1. zinc-blende GaAs (F-43m), B on Ga's site next to a vacancy of As, net spin 0 μB at charge +3 and 1 μB at charge +2: r²SCAN (remark: one charge is never the lowest (negative U); such barriers missed their lab check, and real ones can be far lower) classical hole capture barrier at charge +2 from the configuration coordinate diagram 0.06 eV
2. diamond cubic Si, complex formed by a substitutional tellurium dopant and interstitial carbon (Te<sub>Si</sub>–C<sub>i</sub>), spin-polarized, total moment 0 μB at charge state +2 and 1 μB at charge state +1: HISS (remark: the carrier changes its orbital on the way; such barriers missed their lab check, and real ones can be far lower) classical hole capture barrier at charge +1 from the configuration coordinate diagram 0.23 eV
3. monoclinic O<sub>2</sub>Zr (P2<sub>1</sub>/c), magnesium substituting for zirconium (MgZr), spin-polarized, total moment 0 μB at charge state 0 and 1 μB at charge state -1: DD-r2SCAN (remark: one charge is never the lowest (negative U); one vibration describes it poorly; the carrier changes its orbital on the way; the host also self-traps holes; such barriers missed their lab check, and real ones can be far lower) classical hole capture barrier at charge -1 from the configuration coordinate diagram 0.55 eV
4. monoclinic GaInO<sub>4</sub>Zn (P2/m), complex formed by hafnium substituting for indium and a gallium-site vacancy (HfIn–VGa), with an ordered cation distribution, In sublattice site surrounded by 6 O at 2.19 Å on average, net spin moment 1 μB when the charge is +1 and 2 μB when it is 0, in a metastable geometry when it is +1: DD-r2SCAN (remark: may be a broken-symmetry spin state; one charge is never the lowest (negative U); the carrier's state changes on the way, so the curve is extrapolated; the carrier changes its orbital on the way; from an extrapolated curve; such barriers missed their lab check, and real ones can be far lower) classical activation energy for electron capture at charge +1, from the CC diagram 0.64 eV